zinc-blende BP, interstitial Mg atom (Mg<sub>i</sub>), net charge +2 e by HSE06 (partly with r2SCAN force constants) + T-matrix (remark: not checked against measurements; from a small supercell, whose images affect the defect strongly) -> ν<sub>res</sub>, lowest resonant scattering frequency of phonons, sharp or broad, from phase shifts 11 THz
4H-SiC (No. 186), substitutional Li on the C site (Li<sub>C</sub>), 4H phase, k site of the C sublattice, net charge +1, off-center relaxation of Li to a vacancy–interstitial-type geometry by HSE06 (partly with r2SCAN force constants) + T-matrix (remark: not checked against measurements; the defect's scattering is probably a little low; a charged defect's resonance can depend on the cell's size; from a small supercell, whose images affect the defect strongly) -> ν<sub>res</sub>, lowest resonant scattering frequency of phonons, sharp or broad, from phase shifts 5.5 THz
wurtzite AlN (P63mc), Mo on Al's site, charge +3 by HSE06 (partly with r2SCAN force constants) + T-matrix (remark: not checked against measurements; the defect's scattering is probably a little low; a charged defect's resonance can depend on the cell's size; from a small supercell, whose images affect the defect strongly) -> ν<sub>res</sub>, lowest resonant scattering frequency of phonons, sharp or broad, from phase shifts 4.9 THz
diamond (C), interstitial Cl atom (Cl<sub>i</sub>), net charge +1 e by r2SCAN + T-matrix (remark: not checked against measurements) -> ν<sub>res</sub>, lowest resonant scattering frequency of phonons, sharp or broad, from phase shifts 5.6 THz
wurtzite GaN (P63mc), interstitial O, charge +1, 1 unpaired electron by r2SCAN + T-matrix (remark: not checked against measurements; the defect's scattering is probably a little low; a charged defect's resonance can depend on the cell's size; leaves out scattering by the defect's spin or reorientation) -> ν<sub>res</sub>, lowest resonant scattering frequency of phonons, sharp or broad, from phase shifts 4.0 THz
ZnInGaO<sub>4</sub> (No. 160), substitutional Fe on the In site (Fe<sub>In</sub>), ordered model, q = +2, spin moment 3 μ<sub>B</sub> by r2SCAN + T-matrix (remark: not checked against measurements; the defect's scattering is probably a little low; a charged defect's resonance can depend on the cell's size; leaves out scattering by the defect's spin or reorientation; the change in the bonds probably reaches beyond the atoms calculated; the real, disordered material conducts heat much less well) -> ν<sub>res</sub>, lowest resonant scattering frequency of phonons, sharp or broad, from phase shifts 2.4 THz
zinc-blende GaP (No. 216), interstitial O atom (O<sub>i</sub>), neutral charge state by r2SCAN + T-matrix (remark: not checked against measurements; rough, as an atom is too loosely held to be harmonic) -> ν<sub>res</sub>, lowest resonant scattering frequency of phonons, sharp or broad, from phase shifts 1.1 THz
diamond-cubic Ge, interstitial Si atom (Si<sub>i</sub>), net charge +2 e by PBEsol (partly with r2SCAN force constants) + T-matrix (remark: not checked against measurements; from a small supercell, whose images affect the defect strongly; the host's gap nearly or wholly closes in this functional) -> ν<sub>res</sub>, lowest resonant scattering frequency of phonons, sharp or broad, from phase shifts 3.6 THz
MgO (Fm-3m), P on O's site, charge -1 by PBEsol (partly with r2SCAN force constants) + T-matrix (remark: not checked against measurements; the defect's scattering is probably a little low; a charged defect's resonance can depend on the cell's size) -> ν<sub>res</sub>, lowest resonant scattering frequency of phonons, sharp or broad, from phase shifts 5.7 THz
α-Al<sub>2</sub>O<sub>3</sub> (No. 167), substitutional Ta on the Al site (Ta<sub>Al</sub>), net charge +2 e by r2SCAN + T-matrix (remark: not checked against measurements; the defect's scattering is probably a little low; a charged defect's resonance can depend on the cell's size) -> ν<sub>res</sub>, lowest resonant scattering frequency of phonons, sharp or broad, from phase shifts 3.6 THz